Simulation summary

crystal & space group & case & theory & remark & result \\
\hline
reaction Ni(CO)* → Ni* + CO* on Ni-terminated δ-Ni2Si(100) (axes b < a < c) precovered with 15.3 Si per nm² & - & cell cross-section 1.05 nm^2 & harmonic transition-state theory on r2SCAN+rVV10//rev-vdW-DF2 & the same calculation in rev-vdW-DF2 missed its lab check on clean surfaces' barriers; the surface itself rearranges; the barrier may be far too high, as the path may not begin at the reactant's lowest pose & log10 of the backward rate constant in s⁻¹ (300 °C, per site at unit coverages) 12.1 \\
zinc-blende GaAs & F-43m & Mn on Ga's site, charge 0, spin 2, about C3v symmetry, nucleus: As with 3 Ga at 2.43 to 2.44 Å and 1 Mn at 2.50 Å, 2.5 Å from the atom with the most spin, mean of 3 alike & DD-PBE0 on HSE06 geometries & the isotropic part lacks core polarization & isotropic ⁷⁵As hyperfine coupling a 9.50 MHz; axial ⁷⁵As hyperfine coupling b (A∥ = a + 2b) -2.79 MHz \\
ordered Hf$_{0.5}$Zr$_{0.5}$O$_2$ & Pc, no. 7 & nearest-neighbor La$_{Zr}$–H$_{i}$ pair, polar orthorhombic phase, alternating Hf/Zr (001) layers, charge state -2 & r2SCAN meta-GGA & such values missed their lab check, which had only other elements; the frozen core may make Hf's shifts 10 to 20% too large & initial-state Hf 4f binding-energy shift from the perfect crystal (one atom 2.6 Å from the defect's centre) -0.42 eV \\
amorphous In-Ga oxide (In:Ga = 1:5) & - & O atom (bonded to 3 Ga; 2.43 Å from the defect) (the lower in coupling of 2 such) at an O vacancy (charge +2; the missing O was bonded to 1 In and 2 Ga; nearest metals Ga at 2.2 Å, Ga at 2.4 Å, Ga at 2.8 Å, Ga at 2.8 Å and In at 2.9 Å) & r2SCAN meta-GGA & such values missed their lab check; a learned potential made the glass; the sign means little, as η is near 1 & quadrupole coupling C_Q of ¹⁷O -5.68 MHz; field-gradient asymmetry η 0.90 \\
Mo3Al & Pm-3n & Ni migration by the vacancy mechanism, on Mo's site, paired with a vacancy of Mo & r2SCAN meta-GGA & this method missed its lab check; an upper bound & activation energy of diffusion at a fixed vacancy concentration 2.41 eV \\
non-crystalline In-Ga oxide of metal composition In:Ga = 2:1 & - & In atom (bonded to 5 O; 3.33 Å from the defect) at an O vacancy (charge +2; the missing O was bonded to 3 In; nearest metals In at 2.3 Å, In at 2.6 Å, Ga at 2.9 Å, In at 3.3 Å and Ga at 3.4 Å) & r2SCAN meta-GGA & not checked against measurements; a learned potential made the glass; without the cell's charged background, about 0.2 eV higher per unit of positive charge; with the core hole its sign may differ & initial-state In 1s binding-energy shift (relative to its element's mean in the defect-free film) 0.02 eV; initial-state In 1s binding-energy shift (relative to the same atom without the defect) 0.03 eV \\
amorphous 2:1:2 indium-gallium-zinc oxide & - & In atom (bonded to 5 O; 3.85 Å from the defect) (the higher in shift of 2 such) at an O vacancy holding one H (charge +1; as H on metal; the missing O was bonded to 2 In and 1 Ga; nearest metals In at 2.0 Å, Ga at 2.0 Å, In at 2.1 Å, Ga at 3.2 Å and Zn at 3.6 Å) & r2SCAN meta-GGA & not checked against measurements; a learned potential made the glass; includes a lasting rearrangement of the glass; without the cell's charged background, about 0.2 eV higher per unit of positive charge; with the core hole its sign may differ & initial-state In 1s binding-energy shift (relative to its element's mean in the defect-free film) 0.21 eV; initial-state In 1s binding-energy shift (relative to the same atom without the defect) 0.05 eV \\
non-crystalline In-Ga oxide of metal composition In:Ga = 1:1 & - & O atom (bonded to 3 In and 1 Ga; 2.46 Å from the defect) at an O vacancy (charge 0; the missing O was bonded to 3 In and 1 Ga; nearest metals Ga at 1.6 Å, In at 2.1 Å, In at 2.3 Å, In at 2.6 Å and In at 3.2 Å) & r2SCAN meta-GGA & such values missed their lab check; a learned potential made the glass & quadrupole coupling C_Q of ¹⁷O 3.99 MHz; field-gradient asymmetry η 0.32 \\
SiH$_2$ on Mo$_3$Si(110) with Si termination and an Cl precoverage of 4.4 per nm² & - & cell cross-section 1.35 nm^2 & rev-vdW-DF2 & this method missed its lab check on clean surfaces & formation energy (against SiH4(g) and H2(g)) -1.21 eV; change in adsorption energy from the clean surface (positive if weaker) -0.21 eV \\
reconstructed bare β-Si$_3$N$_4$(0001) & - & one impact of a neutral 15 eV Ar atom, incidence along the surface normal, lateral distance 1.78 Å to the N atom 0.8 Å below the top and 0.46 Å to the Si atom 1.9 Å below the top, slab temperature 0 K & r2SCAN molecular dynamics & one trajectory, not a mean & greatest depth of the Ar (below the host's highest atom, negative above it) 0.53 Å; closest approach of the projectile to any N atom 2.09 Å; closest approach of the projectile to any Si atom 1.74 Å; greatest recoil energy of any of the slab's Si atoms 1.73 eV; greatest recoil energy of any of the slab's N atoms 1.08 eV \\
Se-doped GaSb (F-43m, 2.7×10²⁰ cm⁻³, 1.56% of Sb sites substituted) & - & regular array of uncharged dopant atoms, r2SCAN+rVV10-optimized cell of the undoped host, spin-orbit effects omitted & LAK on r2SCAN geometries & the same calculation in HSE06 missed its lab check; the sampled k-points may miss some valleys & rise of the absorption edge (undoped host with as many electrons in jellium) 0.384 eV; optical effective mass (undoped host with as many electrons in jellium) 0.162 m_e; unscreened plasma energy (undoped host with as many electrons in jellium) 1.53 eV \\
antipolar orthorhombic (Pbca) Hf0.5Zr0.5O2 with Zn on 3.12% of the cation sites and compensating vacancies on 1.56% of the O sites & - & clamped to the polar phase's (001) plane at -2% biaxial strain, in its own lowest orientation, one quasi-random Zr16Hf15ZnO63 cell & HSE06 on r2SCAN+rVV10 geometries & not checked against measurements & highest filled level relative to the polar Pca21 film's (aligned at the anions) -0.11 eV; lowest empty level relative to the polar Pca21 film's (aligned at the anions) 0.01 eV \\
amorphous 2:1:1 indium-gallium-zinc oxide & - & O atom (neighbours Ga at 1.87 Å (which has 4 O), In at 2.14 Å (6 O), In at 2.24 Å (5 O), In at 2.32 Å (4 O); 2.65 Å from the defect) at an O vacancy with one H 2.9 Å away (charge -1; as H on metal; the missing O was bonded to 2 In, 1 Ga and 1 Zn; the metals nearest to the vacant site are Ga at 1.6 Å, In at 1.9 Å, Zn at 2.3 Å, In at 2.3 Å and Zn at 3.0 Å) & LAK on r2SCAN geometries & such values missed their lab check; a learned potential made the glass; it may ionize in a larger cell; metals trap two of the electrons, and in HSE06 such forms are almost never as stable as charge +1 & quadrupole coupling C_Q of ¹⁷O -2.21 MHz; field-gradient asymmetry η 0.79 \\
silicon dangling-bond site (two N and one O back-bonds) occupied by As, near the interface of a Si$_2$N$_2$O layer on Si(001) & - & distance from interface 2 into the amorphous Si$_2$N$_2$O: 3.4 Å & HISS & one site in one model; shallow levels aren't counted & stable charge across the gap of Si 0.00 e \\
an extra Co atom in amorphous Al2SiO5 & - & charge +2, mean over cells & r2SCAN meta-GGA & not checked against measurements; a learned potential made the glass & barrier to migrate 10 Å from its lowest site 2.38 eV \\
Mo(110) (clean) & - & band of the C-H stretch of CH3 bonded to Al and Mo (the higher in wavenumber of 2 such; one mode per cell) at the reacting site after the step AlMe3 → AlMe2* + Me*, supercell cross-section 1.1 nm² & rev-vdW-DF2 & the product may have lower forms & mean length of the stretching bonds 1.105 Å \\